Calculations on the (111) surface of cubic GeTe in Fm-3m (ending in half a plane of Ge over Te, from the bulk band edges) with r2SCAN+rVV10 yield an electron affinity of 4.28 eV. Experimentally, GeTe (R3m) has an electron affinity of 4.2 eV (2e+20 carriers per cm³, from Al-Al2O3-GeTe junction, tunnelling). With r2SCAN+rVV10 with HSE06 band edges, we obtain for the H interstitial in Tl$_{3}$VSe$_{4}$ in I$\bar{4}$3m, cubic a zero phonon line (hole capture at charge 0) of 1.39 eV, a relaxation energy (hole capture at charge 0) of 0.35 eV, a mean phonon energy (hole capture at charge 0) of 47 meV, a classical barrier to nonradiative capture (hole capture at charge 0) of 0.75 eV, an emission peak if radiative (hole capture at charge 0) of 1.03 eV and an emission width at 300 K (hole capture at charge 0) of 0.36 eV. With r2SCAN+rVV10 with HSE06 band edges, we obtain for Mg vacancy in Mg4SnSe6 in Cc (site 4a at 0.15 0.38 0.48) (remark: further charges may be stable) a zero phonon line (electron capture at charge -1) of 1.25 eV, a relaxation energy (electron capture at charge -1) of 0.91 eV, a mean phonon energy (electron capture at charge -1) of 22 meV, a lower bound on the Huang Rhys factor (electron capture at charge -1) of 41.6 and a classical barrier to nonradiative capture (electron capture at charge -1) of 0.03 eV. Calculations on a Sn vacancy in Bi$_{3}$InSn$_{2}$Se$_{8}$ in C2/m, monoclinic with DD-RSH-CAM (remark: further charges may be stable) yield a transition level above valence band (+2/-2) of 0.28 eV and a transition level below conduction band (+2/-2) of 0.31 eV.